Task: estimate the PET-OMat-S+D3(BJ) (machine-learned potential) result for epsilon-InSe (P-6m2).
Answer: V/N 29.3 Å^3/atom

Task: estimate the PBE+D3(BJ) result for NbSnS3Se (P3m1).
Answer: ΔH_f -0.73 eV per atom